First-principles data

We ran HSE06 on yavapaiite-type BaZrP2O8 and found that its volume is 15 Å³/atom. We ran GAM on cubic BaSrY4O8 (F-43m) and found that its volume is 18 Å³/atom. We ran PBEsol on monoclinic AlSbAs2 (Cm) and found that its volume is 22 Å³/atom. When tetragonal AgAuAl2Se4 (I-4) is calculated with HSE06, the volume is 25 Å³/atom.